| Compound | Space group | Case | Functional | Remark | Result |
|---|---|---|---|---|---|
| Ge3SiC2 | P3m1 | - | LDA | - | DOS near EF (about ±0.2 eV) 0.294 states/eV per atom |
| SnTiS4 | - | 2D sheet, under an in-plane biaxial strain of +2% | PBE | - | ionisation energy 6.5 eV |
| Y2InHf2N5 | R-3m | - | SevenNet-l3i5 (machine-learned potential) | - | minimum optical phonon frequency ω_min at the Γ point (imaginary modes negative) -41.35 cm⁻¹ |
| SnFeNa | No. 194 | - | RPBE | not the ground state; doubtful: it includes the strain energy of another functional's geometry | heat of formation 0.3 eV atom⁻¹ |